First-principles data

DFT-LDA gives antipolar orthorhombic (Pbca) ZrO2 with Ge on 3.12% of the cation sites and Sn on 3.12% of the cation sites (stress-free, one quasi-random Zr30GeSnO64 cell) (remark: not checked against measurements) an energy relative to the polar Pca21 phase of -1.5 meV per formula unit.
DD-r²SCAN gives Ge on the Zr site complexed with Ta on the Zr site in monoclinic ZrO2 [P21/c, #14] (lowest-energy configuration for each charge state) (remark: not checked against measurements) a relaxation volume (charge +1, Fermi level at the valence band top) of -8.5 Å³, a relaxation volume (charge +1, Fermi level at the conduction band bottom) of -8.2 Å³, a slope of the formation energy with tensile biaxial strain in the (001) plane (charge +1, Fermi level at the valence band top) of 328 meV/% and a slope of the formation energy with tensile strain under uniaxial stress along [100] (charge +1, Fermi level at the valence band top) of 96 meV/%.
PW6B95-D3(BJ)//ωB97X-D3(BJ) predicts that the gas-phase protolysis Pt(MeCp)(CH3)3 + CH3C(O)OH → Pt(CH3C(O)O)(CH3)3 + MeCpH (MeCpH: 1-methylcyclopentadiene) (remark: the same calculation in ωB97M-V missed its lab check on transition metals' reaction enthalpies) has a reaction enthalpy at 298 K of 52.9 kJ/mol.
r²SCAN + Landauer transport gives the symmetric Σ17 (530)[001] tilt boundary in bcc W with C atoms at the interface (at interstitial sites, 1.14 atoms nm⁻² of solute) (remark: this method missed its lab check on pure metals' clean boundaries; may not be converged) a specific resistance added to the clean boundary's of -0.21 fΩ m², a specific resistance of 1.33 fΩ m², a mean electron reflection probability of 52.8 % and a Landauer conductance per area of 0.3958 ×10¹⁵ S/m².
rev-vdW-DF2 predicts that the band of the C-C stretch of CH bonded to two C and Pt (mixed with the bend of CH bonded to two C and Pt; the 2nd highest in wavenumber of 4 such; one mode per cell) at the reacting site after the step Pt(MeCp)Me3 → C9H15Pt* + H* (Pt(MeCp)Me3 dissociates at a C-H bond of the ring's methyl) on O/Ru(0001) at θ = 1/4 ML, hcp hollow sites, (2×2) (simulation cell of 1.0 nm²) (remark: the product may have lower forms) has a mean length of the stretching bonds of 1.428 Å.
RPBE on r²SCAN geometries gives K diffusion by exchange with a vacancy in cubic NbC [Fm-3m, #225] (Nb-site substitutional–vacancy pair, vacancy also on the Nb site) (remark: not checked against measurements; the ideal crystal is unstable in this method; may not be converged with the cell's size; the host rearranges differently round the pair and the lone vacancy) a solute-vacancy binding energy (positive if they attract) of 0.92 eV.
r²SCAN molecular dynamics predicts that one impact of a neutral 25 eV Ar atom on α-quartz SiO2(0001), 9.7 geminal silanols/nm², after OH → Cl exchange of 6.3 per nm² (0° incidence, aim 0.1 Å from the highest Si atom, line of flight 1.97 Å from Cl at +2.7 Å and 1.32 Å from H at +1.7 Å relative to the top, T_slab = 0 K) (remark: not checked against measurements; one trajectory, not a mean) has a number of the slab's bonds left broken (between the atoms that remain, after relaxing) of 0.00 and a number of new bonds in the slab (between the atoms that remain, after relaxing) of 0.00.
B2GP-PLYP-D3(BJ)//ωB97X-D3(BJ) predicts that the gas-phase dissociative ionization e⁻ + SeH(NHtBu) → Se(NHtBu) + H⁺ + 2 e⁻ (remark: not checked against measurements) has a thermochemical threshold energy at 0 K of 16.20 eV.